Relaxed structures from a DFT study of H on As's site in Al2SbAs (P-4m2)

They can include metastable forms and reference structures, such as a clean host or a free molecule. Learned potentials proposed many of the starting structures, and made any amorphous part.

A periodic cell (Al24As11HSb12, charge -1, atomic moments summing to 0.4 μB), relaxed in r2SCAN+rVV10 with forces of up to 0.20 eV/Å left:
48
Lattice="-4.1789 -8.3578 -5.9181 4.1789 -8.3578 5.9181 -8.3578 4.1789 5.9181" pbc="T T T"
Al -4.05 -6.429 -3.995
As -6.326 -6.291 -2.971
As -2.101 -10.272 -2.939
Al -2.272 -7.644 -2.153
Al -2.217 -4.331 -1.704
Al -6.274 -4.185 -1.663
Al -2.074 -12.452 -1.571
Al -6.308 -8.345 -1.565
Sb -0.219 -8.249 -0.222
Sb -4.115 -8.27 -0.13
Sb -8.338 -4.242 -0.066
Sb -0.093 -4.173 -0.071
Sb -0.032 -16.678 0.001
Sb -4.228 -4.159 0.004
Sb -0.008 -12.65 0.14
Al -4.191 -10.357 1.515
Al -0.081 -10.361 1.459
Al -0.034 -6.272 1.532
Al -8.393 -6.275 1.618
Al -4.252 -6.279 1.577
Al -8.122 -2.239 1.597
Al -4.089 -2.062 1.574
Al 0.039 -2.09 1.557
H -9.258 -2.68 2.725
As -6.272 -10.415 2.939
As -2.125 -10.422 2.918
As 1.983 -10.438 2.916
As -2.136 -6.273 2.943
As 2.042 -6.218 2.945
As -6.3 -6.281 3.002
As -6.112 -2.088 2.987
As -2.045 -2.076 2.957
Al -6.303 -12.511 4.315
Al -2.149 -8.362 4.329
Al 2.065 -8.328 4.301
Al -2.13 -4.177 4.298
Al -6.3 0.011 4.331
Al -6.325 -8.375 4.38
Al -6.314 -4.172 4.351
Sb -0.026 -8.331 5.899
Sb -4.212 -4.208 5.941
Sb -0.033 -4.14 5.9
Sb -4.222 -0.011 5.945
Sb -4.225 -8.428 6.003
Al -4.241 -6.291 7.546
Al -0.039 -6.239 7.491
Al -4.215 -2.099 7.524
As -2.122 -6.257 8.878

A periodic cell (Al24As11HSb12, charge +1, atomic moments summing to 0.3 μB), relaxed in r2SCAN+rVV10:
48
Lattice="-4.1789 -8.3578 -5.9181 4.1789 -8.3578 5.9181 -8.3578 4.1789 5.9181" pbc="T T T"
As -6.396 -6.271 -2.953
Al -1.999 -8.226 -1.862
Al -6.331 -4.162 -1.657
Al -2.088 -12.481 -1.58
Al -6.282 -8.367 -1.624
Al -2.156 -3.619 -1.33
Sb -4.093 -8.282 -0.168
Sb -0.014 -16.682 0.004
Sb -8.362 -4.234 -0.003
Sb -4.284 -4.184 0
Sb -0.008 -12.563 0.059
Al -4.186 -10.375 1.512
Al -0.1 -10.407 1.55
Al -8.314 -6.333 1.569
Al -4.176 -6.305 1.579
Al -0.057 -6.301 1.603
Al -4.161 -2.07 1.588
Al 0.006 -2.082 1.561
Al -0.123 -14.656 1.692
Al -8.271 -2.279 1.722
As -6.257 -10.417 2.938
As -2.147 -10.415 2.948
As 2.024 -10.276 2.885
As -10.42 -6.235 2.893
As 2.063 -6.186 2.93
H -9.512 -2.787 2.9
As -2.072 -2.1 2.93
As -6.246 -6.304 2.975
As -2.131 -6.303 2.99
As -6.191 -2.119 3.014
Al -6.279 -12.497 4.319
Al 2.055 -8.222 4.334
Al -6.229 -4.219 4.348
Al -2.094 -4.178 4.299
Al -6.246 0.008 4.307
Al -6.277 -8.382 4.365
Al -2.173 -8.389 4.393
Sb -8.394 -4.154 5.837
Sb -0.035 -8.339 5.924
Sb -4.153 -4.22 5.939
Sb -0.015 -4.152 5.902
Sb -4.165 -0.058 5.91
Sb -8.355 -0.033 5.89
Sb -4.263 -8.477 6.082
Al -4.185 -6.293 7.535
Al -0.086 -6.24 7.494
Al -4.186 -2.118 7.52
As -2.128 -6.248 8.908

A periodic cell (Al24As11HSb12, charge +2), relaxed in HSE06:
48
Lattice="-4.1789 -8.3578 -5.9181 4.1789 -8.3578 5.9181 -8.3578 4.1789 5.9181" pbc="T T T"
As -6.439 -6.26 -2.925
Al -1.862 -8.388 -1.744
Al -6.331 -4.118 -1.652
Al -2.101 -12.494 -1.615
Al -6.247 -8.408 -1.648
Al -2.118 -3.536 -1.212
Sb -4.051 -8.274 -0.203
Sb -8.366 -4.268 -0.005
Sb -4.285 -4.199 0.004
Al -0.66 -14.592 1.205
Al -4.173 -10.373 1.464
Al -8.295 -6.372 1.55
Al -0.093 -10.396 1.619
Al -4.15 -6.321 1.567
Al -0.042 -6.295 1.637
Al -4.208 -2.079 1.581
Al -0.008 -2.086 1.601
Al -8.315 -2.327 1.73
As -6.239 -10.423 2.897
As -2.169 -10.398 2.942
As 2.047 -10.306 2.903
As -10.404 -6.281 2.871
As -6.227 -6.322 2.949
H -9.653 -2.869 2.947
As -2.105 -2.126 2.917
As -2.125 -6.321 2.995
As -6.234 -2.14 3.026
Al -6.242 -12.487 4.276
Al -6.225 -8.401 4.319
Al 2.04 -8.254 4.321
Al -6.186 -4.249 4.338
Al -2.085 -4.199 4.293
Al -6.23 -0.008 4.312
Al -2.184 -8.393 4.411
Sb -8.343 -8.262 5.894
Sb -0.041 -8.342 5.925
Sb -8.281 -4.168 5.917
Sb -4.126 -4.237 5.935
Sb -0.007 -4.163 5.888
Sb -4.13 -0.084 5.886
Sb -8.308 -0.023 5.938
Sb -4.272 -8.507 6.098
Al -4.183 -6.308 7.523
Al -0.132 -6.241 7.485
Al -4.177 -2.137 7.502
As -2.143 -6.263 8.916
As -6.27 -2.032 8.857
Sb -4.167 -4.204 11.797

A periodic cell (Al24As11HSb12, charge +1, net moment 1 μB), relaxed in HSE06:
48
Lattice="-4.1789 -8.3578 -5.9181 4.1789 -8.3578 5.9181 -8.3578 4.1789 5.9181" pbc="T T T"
Sb -4.199 -8.281 -5.819
As -6.433 -6.228 -2.892
Al -2.032 -4.311 -1.876
Al -6.345 -8.382 -1.653
Al -2.114 -12.673 -1.594
Al -6.359 -4.134 -1.525
Al -2.156 -8.957 -1.323
Sb -4.112 -4.261 -0.158
Sb -0.017 -12.553 0.008
Sb -4.288 -8.384 -0.001
Sb -8.361 -8.334 0.026
Sb -8.432 -4.041 0.166
Al -4.128 -2.156 1.484
Al -0.068 -2.119 1.525
Al -4.229 -10.488 1.604
Al -0.041 -10.456 1.58
Al -4.165 -6.26 1.554
Al -0.034 -6.252 1.561
Al -8.325 -6.241 1.599
Al -0.156 -14.54 1.737
Al -8.259 -1.884 1.715
As -2.132 -10.449 2.95
As -10.479 -6.452 2.863
As 2.062 -6.362 2.93
As -6.241 -6.288 2.948
As -2.101 -6.278 2.932
As -2.106 -2.122 2.925
H -9.516 -1.393 2.883
As -6.293 -10.451 2.991
As -6.154 -2.087 2.96
Al -6.267 -8.365 4.34
Al -2.092 -8.362 4.294
Al -6.238 -4.194 4.277
Al -2.105 -4.192 4.298
Al -6.246 0.009 4.325
Al -6.297 -12.503 4.397
Al 2.092 -8.409 4.357
Sb -8.411 -0.029 5.819
Sb -0.021 -8.364 5.911
Sb -4.161 -8.288 5.91
Sb -8.345 -4.173 5.869
Sb -0.028 -4.207 5.91
Sb -4.182 -4.135 5.905
Al -0.102 -6.277 7.517
Al -4.179 -6.205 7.498
Al -4.19 -2.074 7.522
As -6.28 -6.293 8.816
As -2.142 -6.231 8.931

A periodic cell (Al24As11HSb12), relaxed in HSE06:
48
Lattice="-4.1789 -8.3578 -5.9181 4.1789 -8.3578 5.9181 -8.3578 4.1789 5.9181" pbc="T T T"
Al -4.025 -6.579 -3.896
As -2.134 -10.506 -2.912
As -6.334 -6.288 -2.901
Al -2.473 -8.196 -1.955
Al -1.925 -4.151 -1.821
Al -6.351 -8.384 -1.565
Al -6.325 -4.169 -1.551
Al -2.051 -12.623 -1.502
Sb -0.271 -8.354 -0.244
Sb -4.079 -4.284 -0.171
Sb -4.241 -8.419 -0.001
Sb -0.044 -0.024 0.047
Sb -8.395 -8.298 0.067
Sb 0.043 -12.77 0.196
Sb -8.413 -4.019 0.168
Al -0.1 -10.462 1.444
Al -0.036 -6.36 1.5
Al -4.218 -6.304 1.547
Al -4.101 -2.167 1.484
Al -4.225 -10.488 1.605
Al 0.001 -2.162 1.571
Al -8.403 -6.2 1.654
Al -8.246 -1.819 1.698
As -2.118 -10.469 2.937
As -2.109 -6.276 2.896
As 2.038 -6.299 2.938
As -2.085 -2.113 2.942
H -9.433 -1.167 2.884
As -6.294 -10.439 3.003
As -6.287 -6.262 2.976
As -6.149 -2.082 2.951
Al -2.078 -8.359 4.256
Al 2.086 -8.381 4.307
Al -6.356 -4.166 4.323
Al -2.116 -4.199 4.291
Al -6.23 0.018 4.314
Al -6.287 -12.508 4.398
Al -6.324 -8.353 4.377
Sb -0.011 -8.38 5.891
Sb -4.147 -8.251 5.864
Sb -0.031 -4.219 5.923
Sb -4.222 -4.1 5.887
Sb -8.353 -0.053 5.864
Al -0.023 -6.303 7.518
Al -4.16 -6.175 7.475
Al -4.206 -2.056 7.541
As -6.314 -6.228 8.726
As -2.099 -6.229 8.904

A periodic cell (Al24As11HSb12, charge -1, net moment 1 μB), relaxed in HSE06:
48
Lattice="-4.1789 -8.3578 -5.9181 4.1789 -8.3578 5.9181 -8.3578 4.1789 5.9181" pbc="T T T"
Sb -4.198 -8.236 -5.76
Al -3.861 -6.327 -3.693
As -2.157 -10.548 -2.983
As -6.283 -6.253 -2.887
Al -2.408 -8.256 -1.952
Al -2.263 -4.415 -2.041
Al -6.331 -8.358 -1.567
Al -2.052 -12.619 -1.542
Al -6.326 -4.158 -1.52
Sb -0.245 -8.336 -0.228
Sb -0.214 -4.223 -0.212
Sb -4.135 -4.202 -0.071
Sb -4.218 -8.393 0
Sb -8.421 -4.069 0.124
Sb 0.019 -12.714 0.169
Al -0.056 -10.421 1.464
Al -0.04 -6.28 1.451
Al -0.025 -2.162 1.474
Al -4.088 -2.124 1.545
Al -4.21 -10.461 1.617
Al -4.223 -6.271 1.557
Al -8.397 -6.235 1.632
Al -8.185 -1.92 1.668
H -9.341 -1.449 2.776
As -2.098 -10.452 2.949
As -2.094 -6.256 2.89
As 2.029 -6.31 2.923
As -6.295 -10.44 3.008
As -6.289 -6.275 2.98
As -6.113 -2.075 2.97
As -2.046 -2.095 2.951
Al -2.065 -8.335 4.265
Al -6.337 -4.166 4.319
Al -2.107 -4.187 4.297
Al -6.319 0.011 4.334
Al -6.333 -12.511 4.416
Al -6.315 -8.353 4.392
Al 2.127 -8.373 4.351
Sb 0.004 -8.355 5.914
Sb -4.127 -8.291 5.875
Sb -0.014 -4.194 5.926
Sb -4.215 -4.14 5.905
Sb -4.242 0.03 5.954
Al 0.009 -6.272 7.541
Al -4.181 -6.222 7.505
Al -4.206 -2.071 7.536
As -6.316 -6.259 8.794
As -2.096 -6.232 8.915

A periodic cell (Al24As11HSb12, charge -2), relaxed in HSE06 with forces of up to 0.12 eV/Å left:
48
Lattice="-4.1789 -8.3578 -5.9181 4.1789 -8.3578 5.9181 -8.3578 4.1789 5.9181" pbc="T T T"
Sb -4.146 -8.14 -5.705
Al -3.995 -5.989 -3.887
As -6.332 -6.189 -2.87
H -2.515 -7.391 -2.726
Al -2.092 -4.668 -2.384
Al -2.174 -8.568 -1.659
Al -2.077 -12.638 -1.614
Al -6.262 -8.337 -1.603
Al -6.302 -4.123 -1.428
Sb -3.968 -4.225 -0.194
Sb -0.186 -4.16 -0.214
Sb -4.163 -12.551 0.017
Sb -0.033 -12.545 0.016
Sb -4.189 -8.403 0.044
Sb -8.332 -8.297 0.031
Sb -8.397 -3.936 0.244
Al -4.159 -6.215 1.527
Al 0.009 -6.176 1.483
Al -4.095 -2.177 1.506
Al 0.01 -2.113 1.47
Al 0.025 -10.403 1.552
Al -8.336 -6.191 1.618
Al -4.185 -10.465 1.653
Al -8.496 -1.817 2.026
As -10.468 -6.44 2.898
As -2.061 -6.244 2.913
As -6.144 -2.052 2.936
As -2.037 -2.078 2.926
As -6.261 -10.426 3.047
As -2.068 -10.442 2.985
As -6.22 -6.241 2.969
Al -2.074 -8.328 4.313
Al -2.065 -4.157 4.298
Al -6.25 -4.122 4.305
Al 2.178 -8.412 4.397
Al -6.241 -8.305 4.4
Al -6.27 0.005 4.366
Al -6.268 -12.49 4.48
Sb -8.407 -4.132 5.84
Sb 0.022 -8.354 5.933
Sb -4.153 -4.115 5.917
Sb -4.114 -8.334 5.973
Al -4.168 -6.204 7.519
Al -4.154 -2.043 7.548
Al -0.022 -6.264 7.57
As -6.25 -6.326 8.867
As -6.278 -2.18 8.857
As -2.101 -6.209 8.961

A periodic cell (Al24As11HSb12, charge -4), relaxed in HSE06:
48
Lattice="-4.1789 -8.3578 -5.9181 4.1789 -8.3578 5.9181 -8.3578 4.1789 5.9181" pbc="T T T"
Al -3.861 -6.261 -3.887
As -2.107 -10.404 -2.962
As -6.303 -6.248 -2.97
Al -2.107 -7.753 -2.192
Al -2.115 -4.786 -2.194
Al -2.035 -12.521 -1.655
Al -6.244 -8.349 -1.617
Al -6.313 -4.172 -1.554
H -2.128 -6.269 -1.314
Sb -4.053 -8.353 -0.153
Sb -0.15 -8.371 -0.166
Sb -4.068 -4.175 -0.16
Sb -0.155 -4.184 -0.17
Sb -0.023 -16.6 0.072
Sb -0.008 -12.658 0.064
Sb -8.394 -4.056 0.079
Al 0.006 -6.279 1.43
Al -4.182 -10.391 1.514
Al 0.042 -10.421 1.494
Al -4.222 -6.262 1.454
Al -4.185 -2.145 1.515
Al 0.059 -2.13 1.483
Al -8.413 -6.244 1.564
Al -8.724 -2.088 2.036
As -2.088 -10.453 2.907
As -6.264 -10.448 2.947
As -6.276 -6.268 2.923
As -2.102 -6.282 2.865
As -6.261 -2.096 2.898
As -2.067 -2.085 2.881
As 2.066 -10.497 2.959
Al -2.08 -4.182 4.24
Al -2.151 -8.364 4.294
Al 2.128 -8.384 4.277
Al -6.308 -4.155 4.305
Al -6.311 -0.037 4.311
Al -6.295 -12.544 4.373
Al -6.284 -8.341 4.353
Sb -0.01 -8.355 5.872
Sb -4.164 -4.194 5.871
Sb 0.013 -4.18 5.871
Sb -4.179 0.006 5.883
Sb -4.199 -8.469 5.978
Al -4.244 -6.291 7.479
Al -0.023 -6.267 7.502
Al -4.18 -2.092 7.479
As -6.292 -2.1 8.816
As -2.13 -6.266 8.863

A periodic cell (Al24As11HSb12, charge -3, net moment 1 μB), relaxed in HSE06:
48
Lattice="-4.1789 -8.3578 -5.9181 4.1789 -8.3578 5.9181 -8.3578 4.1789 5.9181" pbc="T T T"
Al -3.976 -6.279 -3.919
As -2.107 -10.361 -2.979
As -6.354 -6.242 -2.963
Al -2.127 -7.728 -2.103
Al -2.092 -4.821 -2.11
Al -2.047 -12.506 -1.648
Al -6.268 -8.355 -1.63
Al -6.328 -4.156 -1.561
H -2.127 -6.273 -1.212
Sb -0.131 -8.362 -0.184
Sb -4.081 -8.347 -0.167
Sb -4.081 -4.195 -0.182
Sb -0.122 -4.197 -0.174
Sb -0.03 -16.608 0.057
Sb -0.01 -12.653 0.062
Sb -8.396 -4.049 0.099
Al 0.011 -6.284 1.439
Al -4.182 -10.398 1.497
Al 0.013 -10.424 1.486
Al -4.226 -6.267 1.455
Al -4.154 -2.146 1.485
Al 0.044 -2.125 1.474
Al -8.395 -6.241 1.569
Al -8.609 -2.064 2.015
As 2.057 -10.54 2.93
As -6.256 -10.44 2.94
As -2.101 -10.448 2.897
As -6.266 -6.275 2.931
As -2.106 -6.286 2.856
As -6.206 -2.102 2.899
As -2.065 -2.092 2.871
Al -2.087 -4.188 4.23
Al -2.147 -8.365 4.284
Al 2.113 -8.402 4.273
Al -6.282 -4.164 4.3
Al -6.283 -0.032 4.302
Al -6.286 -12.525 4.369
Al -6.275 -8.352 4.356
Sb -0.015 -8.354 5.862
Sb -4.158 -4.19 5.876
Sb 0.001 -4.181 5.859
Sb -4.177 0.009 5.896
Sb -4.188 -8.457 5.982
Al -4.233 -6.284 7.479
Al -0.048 -6.264 7.485
Al -4.179 -2.092 7.483
As -6.29 -2.102 8.82
As -2.131 -6.256 8.872

A periodic cell (Al24As11HSb12, charge +2), relaxed in DD-RSH-CAM:
48
Lattice="-4.1789 -8.3578 -5.9181 4.1789 -8.3578 5.9181 -8.3578 4.1789 5.9181" pbc="T T T"
As -6.44 -6.261 -2.923
Al -1.861 -8.375 -1.755
Al -6.332 -4.118 -1.653
Al -2.099 -12.491 -1.615
Al -6.246 -8.408 -1.649
Al -2.118 -3.545 -1.219
Sb -4.046 -8.272 -0.207
Sb -8.366 -4.266 -0.001
Sb -4.287 -4.203 0.003
Al -0.652 -14.592 1.213
Al -4.173 -10.37 1.462
Al -0.095 -10.395 1.62
Al -8.295 -6.373 1.551
Al -4.15 -6.323 1.567
Al -0.044 -6.296 1.639
Al -4.21 -2.08 1.581
Al -0.008 -2.087 1.601
Al -8.328 -2.328 1.741
As -6.238 -10.422 2.895
As -2.171 -10.397 2.942
As 2.046 -10.306 2.901
As -10.404 -6.277 2.871
As -6.227 -6.322 2.949
H -9.653 -2.869 2.947
As -2.106 -2.126 2.916
As -2.126 -6.322 2.996
As -6.238 -2.14 3.025
Al -6.24 -12.486 4.275
Al -6.222 -8.402 4.318
Al 2.042 -8.253 4.321
Al -6.185 -4.249 4.337
Al -2.084 -4.199 4.292
Al -6.229 -0.008 4.31
Al -2.186 -8.393 4.413
Sb -8.338 -8.261 5.895
Sb -0.04 -8.343 5.925
Sb -8.282 -4.167 5.914
Sb -4.125 -4.238 5.935
Sb -0.006 -4.163 5.888
Sb -4.129 -0.086 5.886
Sb -8.308 -0.026 5.937
Sb -4.275 -8.512 6.103
Al -4.183 -6.31 7.524
Al -0.133 -6.241 7.486
Al -4.178 -2.139 7.503
As -2.145 -6.262 8.917
As -6.271 -2.03 8.857
Sb -4.163 -4.205 11.799

A periodic cell (Al24As11HSb12, charge +1, net moment 1 μB), relaxed in DD-RSH-CAM:
48
Lattice="-4.1789 -8.3578 -5.9181 4.1789 -8.3578 5.9181 -8.3578 4.1789 5.9181" pbc="T T T"
Sb -4.197 -8.278 -5.815
As -6.431 -6.227 -2.891
Al -2.033 -4.326 -1.888
Al -6.345 -8.382 -1.655
Al -2.112 -12.674 -1.595
Al -6.36 -4.133 -1.522
Al -2.158 -8.945 -1.333
Sb -4.108 -4.261 -0.163
Sb -0.015 -12.554 0.011
Sb -4.289 -8.381 -0.002
Sb -8.361 -8.332 0.026
Sb -8.435 -4.037 0.171
Al -4.129 -2.158 1.483
Al -0.068 -2.12 1.525
Al -4.229 -10.486 1.605
Al -0.041 -10.454 1.581
Al -4.164 -6.258 1.553
Al -0.034 -6.251 1.561
Al -8.325 -6.238 1.6
Al -0.148 -14.539 1.746
Al -8.269 -1.882 1.726
As -10.479 -6.452 2.861
As 2.062 -6.365 2.931
As -6.24 -6.289 2.947
As -2.101 -6.279 2.932
As -2.106 -2.123 2.924
H -9.518 -1.393 2.882
As -6.293 -10.451 2.992
As -2.132 -10.45 2.95
As -6.156 -2.088 2.959
Al -6.266 -8.365 4.339
Al -2.093 -8.362 4.293
Al -6.239 -4.194 4.275
Al -2.106 -4.192 4.297
Al -6.247 0.008 4.324
Al -6.296 -12.503 4.398
Al 2.094 -8.413 4.357
Sb -8.417 -0.03 5.814
Sb -0.021 -8.364 5.911
Sb -4.161 -8.29 5.913
Sb -8.345 -4.17 5.867
Sb -0.027 -4.207 5.91
Sb -4.183 -4.134 5.905
Al -0.101 -6.277 7.518
Al -4.18 -6.205 7.499
Al -4.19 -2.073 7.523
As -6.28 -6.299 8.818
As -2.142 -6.231 8.932

A periodic cell (Al24As11HSb12), relaxed in DD-RSH-CAM:
48
Lattice="-4.1789 -8.3578 -5.9181 4.1789 -8.3578 5.9181 -8.3578 4.1789 5.9181" pbc="T T T"
Al -4.018 -6.57 -3.89
As -2.134 -10.504 -2.91
As -6.33 -6.287 -2.902
Al -2.468 -8.19 -1.958
Al -1.927 -4.165 -1.834
Al -6.35 -8.384 -1.566
Al -2.05 -12.622 -1.502
Al -6.325 -4.169 -1.549
Sb -0.275 -8.356 -0.246
Sb -4.075 -4.285 -0.175
Sb -4.237 -8.419 -0.003
Sb -8.396 -8.296 0.068
Sb -0.043 -0.019 0.052
Sb 0.043 -12.773 0.197
Sb -8.414 -4.014 0.171
Al -0.1 -10.463 1.444
Al -0.036 -6.362 1.5
Al -4.219 -6.303 1.546
Al -4.102 -2.17 1.484
Al -4.224 -10.488 1.606
Al 0.002 -2.163 1.571
Al -8.403 -6.197 1.656
Al -8.256 -1.818 1.708
As -2.118 -10.47 2.937
As -2.109 -6.277 2.894
As 2.038 -6.3 2.939
As -2.085 -2.113 2.941
H -9.433 -1.168 2.884
As -6.294 -10.439 3.005
As -6.286 -6.262 2.976
As -6.151 -2.083 2.951
Al -2.079 -8.36 4.255
Al 2.087 -8.384 4.305
Al -6.357 -4.167 4.323
Al -2.117 -4.2 4.289
Al -6.23 0.017 4.312
Al -6.286 -12.508 4.399
Al -6.325 -8.353 4.376
Sb -0.01 -8.381 5.891
Sb -4.148 -8.252 5.866
Sb -0.031 -4.219 5.922
Sb -4.223 -4.098 5.887
Sb -8.357 -0.055 5.861
Al -0.022 -6.303 7.519
Al -4.16 -6.174 7.476
Al -4.206 -2.054 7.543
As -6.315 -6.233 8.725
As -2.099 -6.228 8.905

A periodic cell (Al24As11HSb12, charge -1, net moment 1 μB), relaxed in DD-RSH-CAM:
48
Lattice="-4.1789 -8.3578 -5.9181 4.1789 -8.3578 5.9181 -8.3578 4.1789 5.9181" pbc="T T T"
Sb -4.199 -8.232 -5.758
Al -3.857 -6.326 -3.693
As -2.157 -10.547 -2.983
As -6.28 -6.252 -2.888
Al -2.404 -8.251 -1.959
Al -2.258 -4.423 -2.049
Al -6.33 -8.358 -1.569
Al -2.052 -12.619 -1.543
Al -6.326 -4.158 -1.519
Sb -0.249 -8.336 -0.23
Sb -0.218 -4.223 -0.214
Sb -4.128 -4.202 -0.077
Sb -4.213 -8.393 -0.002
Sb -8.421 -4.065 0.127
Sb 0.017 -12.718 0.171
Al -0.055 -10.421 1.464
Al -0.039 -6.28 1.451
Al -0.024 -2.162 1.474
Al -4.087 -2.127 1.545
Al -4.21 -10.46 1.618
Al -4.223 -6.27 1.556
Al -8.397 -6.233 1.634
Al -8.195 -1.919 1.678
H -9.349 -1.448 2.781
As -2.097 -10.453 2.949
As -2.093 -6.256 2.889
As 2.029 -6.311 2.923
As -2.045 -2.094 2.95
As -6.295 -10.439 3.01
As -6.288 -6.275 2.981
As -6.114 -2.076 2.969
Al 2.127 -8.375 4.349
Al -2.065 -8.335 4.264
Al -6.339 -4.166 4.319
Al -2.108 -4.187 4.296
Al -6.321 0.01 4.334
Al -6.333 -12.511 4.416
Al -6.316 -8.353 4.392
Sb 0.005 -8.356 5.915
Sb -4.128 -8.294 5.877
Sb -0.014 -4.194 5.926
Sb -4.215 -4.14 5.905
Sb -4.243 0.032 5.954
Al 0.01 -6.272 7.542
Al -4.181 -6.223 7.506
Al -4.205 -2.07 7.537
As -6.316 -6.262 8.795
As -2.096 -6.232 8.915

A periodic cell (Al24As11HSb12, charge -2), relaxed in DD-RSH-CAM with forces of up to 0.11 eV/Å left:
48
Lattice="-4.1789 -8.3578 -5.9181 4.1789 -8.3578 5.9181 -8.3578 4.1789 5.9181" pbc="T T T"
Sb -4.146 -8.137 -5.703
Al -3.988 -5.998 -3.881
As -6.328 -6.188 -2.871
H -2.516 -7.383 -2.73
Al -2.092 -4.67 -2.379
Al -2.175 -8.56 -1.669
Al -2.075 -12.639 -1.615
Al -6.26 -8.337 -1.605
Al -6.303 -4.123 -1.428
Sb -3.963 -4.224 -0.197
Sb -0.191 -4.158 -0.217
Sb -4.161 -12.551 0.018
Sb -0.033 -12.552 0.023
Sb -4.187 -8.402 0.042
Sb -8.332 -8.295 0.03
Sb -8.397 -3.933 0.245
Al -4.158 -6.214 1.526
Al 0.01 -6.174 1.482
Al -4.095 -2.178 1.506
Al 0.011 -2.111 1.469
Al 0.025 -10.402 1.551
Al -8.335 -6.19 1.618
Al -4.185 -10.465 1.654
Al -8.502 -1.822 2.031
As -10.469 -6.439 2.898
As -2.06 -6.243 2.912
As -6.146 -2.053 2.933
As -2.036 -2.079 2.924
As -6.261 -10.425 3.049
As -2.067 -10.442 2.986
As -6.219 -6.242 2.97
Al -2.075 -8.328 4.312
Al -2.064 -4.157 4.296
Al -6.251 -4.122 4.304
Al 2.179 -8.415 4.396
Al -6.242 -8.305 4.402
Al -6.271 0.004 4.365
Al -6.268 -12.491 4.48
Sb -8.411 -4.13 5.837
Sb 0.022 -8.354 5.934
Sb -4.154 -4.114 5.917
Sb -4.114 -8.338 5.977
Al -4.168 -6.204 7.521
Al -4.154 -2.042 7.549
Al -0.022 -6.265 7.572
As -6.251 -6.33 8.869
As -6.279 -2.183 8.857
As -2.102 -6.21 8.962

A periodic cell (Al24As11HSb12, charge -4), relaxed in DD-RSH-CAM:
48
Lattice="-4.1789 -8.3578 -5.9181 4.1789 -8.3578 5.9181 -8.3578 4.1789 5.9181" pbc="T T T"
Al -3.859 -6.261 -3.887
As -2.108 -10.399 -2.959
As -6.3 -6.248 -2.971
Al -2.107 -7.751 -2.192
Al -2.116 -4.787 -2.194
Al -2.034 -12.52 -1.656
Al -6.243 -8.349 -1.618
Al -6.312 -4.172 -1.554
H -2.129 -6.269 -1.319
Sb -4.048 -8.353 -0.156
Sb -0.154 -8.372 -0.168
Sb -4.064 -4.174 -0.163
Sb -0.158 -4.183 -0.172
Sb -0.024 -16.597 0.075
Sb -0.009 -12.66 0.067
Sb -8.393 -4.054 0.081
Al 0.005 -6.279 1.43
Al -4.181 -10.39 1.514
Al 0.042 -10.421 1.496
Al -4.222 -6.262 1.454
Al -4.186 -2.146 1.516
Al 0.058 -2.13 1.484
Al -8.413 -6.243 1.566
Al -8.727 -2.088 2.035
As -2.088 -10.453 2.907
As -6.263 -10.448 2.947
As -6.275 -6.269 2.923
As -2.103 -6.282 2.865
As -6.265 -2.096 2.895
As -2.067 -2.085 2.881
As 2.066 -10.502 2.963
Al -2.08 -4.183 4.239
Al -2.151 -8.364 4.293
Al 2.128 -8.384 4.276
Al -6.309 -4.155 4.304
Al -6.312 -0.037 4.309
Al -6.295 -12.543 4.373
Al -6.283 -8.342 4.353
Sb -0.01 -8.354 5.873
Sb -4.165 -4.195 5.871
Sb 0.013 -4.18 5.871
Sb -4.179 0.007 5.882
Sb -4.198 -8.471 5.981
Al -4.244 -6.292 7.481
Al -0.023 -6.267 7.503
Al -4.18 -2.092 7.479
As -6.293 -2.1 8.816
As -2.13 -6.266 8.865

A periodic cell (Al24As11HSb12, charge -3, net moment 1 μB), relaxed in DD-RSH-CAM:
48
Lattice="-4.1789 -8.3578 -5.9181 4.1789 -8.3578 5.9181 -8.3578 4.1789 5.9181" pbc="T T T"
Al -3.973 -6.278 -3.916
As -2.107 -10.358 -2.977
As -6.351 -6.242 -2.963
Al -2.126 -7.726 -2.106
Al -2.093 -4.822 -2.112
Al -2.047 -12.506 -1.649
Al -6.267 -8.355 -1.631
Al -6.328 -4.156 -1.561
H -2.128 -6.273 -1.22
Sb -0.135 -8.363 -0.186
Sb -4.076 -8.347 -0.17
Sb -4.077 -4.196 -0.185
Sb -0.126 -4.197 -0.176
Sb -0.03 -16.606 0.06
Sb -0.01 -12.655 0.063
Sb -8.395 -4.047 0.101
Al 0.011 -6.284 1.439
Al -4.182 -10.397 1.498
Al 0.013 -10.425 1.488
Al -4.226 -6.268 1.455
Al -4.154 -2.146 1.485
Al 0.044 -2.125 1.476
Al -8.395 -6.241 1.571
Al -8.614 -2.065 2.017
As 2.057 -10.544 2.933
As -6.255 -10.44 2.94
As -2.102 -10.448 2.897
As -6.266 -6.276 2.931
As -2.107 -6.286 2.856
As -6.209 -2.102 2.897
As -2.066 -2.092 2.871
Al -2.087 -4.189 4.229
Al -2.147 -8.365 4.284
Al 2.113 -8.403 4.273
Al -6.283 -4.164 4.299
Al -6.283 -0.032 4.3
Al -6.286 -12.524 4.369
Al -6.275 -8.352 4.355
Sb -0.015 -8.354 5.862
Sb -4.158 -4.191 5.876
Sb 0.002 -4.181 5.859
Sb -4.177 0.009 5.896
Sb -4.188 -8.459 5.985
Al -4.233 -6.285 7.481
Al -0.047 -6.264 7.487
Al -4.179 -2.092 7.484
As -6.291 -2.102 8.82
As -2.131 -6.255 8.873
